## gas-phase reaction GaCp + H2O → Ga(OH) + CpH
r²SCAN-D4//PBE0-D3(BJ) results
remark: not checked against measurements; the barrier from the reactants' complex may be much higher
ΔH‡ (298 K), one step, relative to separated reactants: 52.8 kJ mol⁻¹

## gas-phase abstraction from SiH(CH3)3 by atomic hydrogen to form Si(CH3)3 and H2
PW6B95-D3(BJ)//ωB97X-D3(BJ) results
remark: the same calculation in ωB97M-V missed its lab check on activation energies; a lower saddle may exist
ΔH‡(298 K) relative to separated reactants on the doublet surface: 1.2 kJ mol⁻¹

## a layer of atomic O on the Al/Co-terminated CoAl(110) surface, 10.3 O atoms/nm²
RPBE on rescaled rev-vdW-DF2 geometries results
remark: the same calculation in rev-vdW-DF2 missed its lab check on pure metals; magnetic, but relaxed without spin
mean adsorption energy per O atom (O taken from gaseous H2O minus H2, negative if exothermic): -0.53 eV

## rock salt AlN with Mg on 33.3% of the cation sites and V on 16.7% of the cation sites, stress-free, one quasi-random Al24Mg16V8N48 cell
r²SCAN+rVV10 results
volume/cation: 17.86 Å³

## bare amorphous InGaZnO4, C atom (in C5HF6O2; bonded to 3 F and C; one of 2 alike) of reacted hexafluoroacetylacetone (enol) (split into C5HF6O2 (on In and Zn) and H (on O)), coverage 0.86 per nm²
r²SCAN ΔSCF on r²SCAN+rVV10 geometries results
remark: not checked against measurements; one small patch, and a learned potential made the glass; other products may be lower
initial-state part of the C 1s shift (relative to C bonded to 3 F and C in gaseous Hhfac, 1.32, 1.34, 1.35 and 1.54 Å from its heavy neighbours): 0.46 eV

## amorphous SiO2 bearing 4.1 OH per nm², with adsorbed HF, coverage 0.69 per nm², intact
RPA+rSE@PBEsol//r²SCAN+rVV10 results
remark: not checked against measurements; one small patch, and a learned potential made the glass; the surface is metastable, as it has a lower form
E_ads (negative for stable adsorption): -0.67 eV

## bare Ru(0001), C atom (in C2H6ClSi; bonded to 3 H and Si) of reacted SiMe2Cl2 (split into C2H6ClSi (on Ru) and Cl (on Ru)), coverage 0.99 per nm²
r²SCAN+rVV10 results
remark: other products may be lower
d(C–H): 1.09 Å
d(C–Si): 1.87 Å
z coordinate relative to the highest non-hydrogen atom of the slab without adsorbate: 3.6 Å

## hydroxyl-terminated α-Al2O3(0001) at a bridging OH coverage of 15.3 nm⁻², adsorbed product of the step O-H* + Si2Cl6 → O-Si(SiCl3)Cl2* + HCl (SiCl3 = trichlorosilyl), coverage 0.73 per nm²
r²SCAN on r²SCAN+rVV10 geometries results
remark: the product may have lower forms
change in vacuum level on adsorption (after minus before): 1.95 eV

## β-Si3N4 (space group P63/m), O on N's site next to a vacancy of N, charge -1, spin 1/2, on the N site with 3 Si at a mean 1.73 Å and the N site with 3 Si at a mean 1.74 Å, about Cs symmetry
DD-PBE0 on HSE06 geometries results
integrated spin density summed over all N sites: 0.24 electrons
integrated spin density summed over all O sites: 0.03 electrons
integrated spin density summed over all Si sites: 0.73 electrons

## the sublimation Al2(NEt2)2H4(s) → Al2(NEt2)2H4(g), molecular crystal, space group P21/c, 2 formula units per primitive cell
PBE0-D4//rev-vdW-DF2 results
remark: the same calculation in rev-vdW-DF2 missed its lab check on differences between like compounds
ΔE_sub (static, no vibrations): 84.1 kJ mol⁻¹
ΔH_sub(298 K): 80.2 kJ mol⁻¹
D4 dispersion correction to the static sublimation energy: 82.9 kJ mol⁻¹

## Ga dangling bond (backed by two As and one O) with added OH near the interface of Al2O3 on cation-terminated In0.5Ga0.5As(001), 0.4 Å into the In0.5Ga0.5As from interface 1, the upper cation-terminated (001) face of In0.5Ga0.5As against Al2O3
DFT (r2SCAN) results
remark: one site in one model; shallow levels aren't counted; a lower structure may be missing
lowest-energy charge state over the entire In0.5Ga0.5As bandgap: 0.00 e

## polar orthorhombic (space group No. 29) ZrO2 co-substituted with Y (6.25% of cation sites) and Ge (3.12% of cation sites) plus compensating O-site vacancies (1.56% of O sites), stress-free, one quasi-random Zr29Y2GeO63 cell, single domain, axis 1 the long one and 3 along the polarization as counted from fluorite
hybrid DFT (HSE06) results
remark: not checked against measurements
piezoelectric strain coefficient d31: -2.3 pm/V
piezoelectric strain coefficient d32: -2.7 pm/V
piezoelectric strain coefficient d15: -0.1 pm/V
piezoelectric strain coefficient d24: 10.5 pm/V